Calculated properties

Q: What does DFT (PBEsol) give for Bi replacing Sn in ordered Sn0.5Si0.5O2 (P-421m, No. 113) (substituted fraction x = 1/4)?
A: The theoretical maximum gap around the Fermi energy is 0.926 eV and the theoretical energy gap between occupied and unoccupied states is 0.000 eV.